Simulation summary

With PBE+D3(BJ), we obtain for SrCaNCl [R3m] (remark: doubtful) a directionally averaged hole effective mass (harmonic mean) of 2.548 m_e.
Calculations on ordered BaTe₀.₅Se₀.₅ [P4/nmm] (superlattice, 2/2 stacking) with DFT-LDA yield a directionally averaged hole effective mass (harmonic mean) of 0.376 m_e.
Calculations on GaAlAsP [Pmm2] (superlattice, 3/3 stacking) with DFT (PBEsol) yield a directionally averaged hole effective mass (harmonic mean) of 0.221 m_e.
With LAK, we obtain for Ge4S2TeSe [Pm] (1 + 1 superlattice) (remark: doubtful: the gap is so narrow that the bands may be inverted) a directionally averaged hole effective mass (harmonic mean) of 0.060 m_e.
Calculations on Zn₄SeSTe₂ [P3m1] (superlattice, 1/1 stacking) with DFT (PBE) yield a directionally averaged hole effective mass (harmonic mean) of 0.217 m_e, a G_H of 24.57 GPa, a Young's modulus (Voigt–Reuss–Hill average) of 63.54 GPa, a stiffness matrix element C11 of 84.93 GPa, a stiffness matrix element C12 of 36.82 GPa and a stiffness matrix element C13 of 28.42 GPa.
With DFT (PBEsol), we obtain for YScIn₂Al₂N₆ [P3m1] (superlattice, 1/1 stacking) a directionally averaged hole effective mass (harmonic mean) of 0.693 m_e.
Calculations on RbLaHf₂O₆ [Amm2] with DFT (PBE) yield a directionally averaged hole effective mass (harmonic mean) of 1.387 m_e.
With DFT (PBE), we obtain for TaN [I4₁md] a directionally averaged hole effective mass (harmonic mean) of 0.178 m_e.